Calculated properties

MS0 run on CaPdAuGa2 (P4/nmm) (remark: doubtful: it includes the strain energy of another functional's geometry) finished: ΔHf = -0.8 eV atom⁻¹
BEEF-vdW run on Fe₄NiAl₅ (P4/mmm, No. 123) (remark: doubtful: it includes the strain energy of another functional's geometry) finished: ΔHf = -0.4 eV atom⁻¹